Calculated properties

According to MS0, ScZr3Sn2 in P-4m2 has a theoretical electronic band gap of 0.0 eV.